Computed values

We ran MACE-MPA-0 (machine-learned potential) on tetragonal Ba2SnPbO6 (space group P4/mmm) and found that its bulk modulus is 113 GPa.
We ran SevenNet-0 (machine-learned potential) on paraelectric LiNbO3 (space group R-3c) and found that its bulk modulus is 127 GPa. Experiment gives LiNbO3 (R3c) a bulk modulus of 112 GPa.
When trigonal ordered ZnSe0.5Te0.5 (space group P3m1) is calculated with PET-OMat-S+D3(BJ) (machine-learned potential), the bulk modulus is 54 GPa.
We ran PET-OMat-S (machine-learned potential) on orthorhombic Ni3Cu3Sn2 (space group Pmm2) and found that its bulk modulus is 137 GPa.
When orthorhombic HfGe2SiO8 (space group Immm) is calculated with PET-MAD-S 1.6 (machine-learned potential), the bulk modulus is 234 GPa.
When Al4P3N (space group P-43m) is calculated with GFN1-xTB (tight binding), the bulk modulus is 74 GPa.
When tetragonal MgZn5P (space group P4/mmm) is calculated with PET-OMat-S (machine-learned potential), the bulk modulus is 60 GPa.
We ran GGA-PBE on cubic Ag (space group Fm-3m) and found that its bulk modulus is 92 GPa. Experimentally, it has a bulk modulus of 103.6 GPa (single crystal, from (C11+2C12)/3, ultrasonic).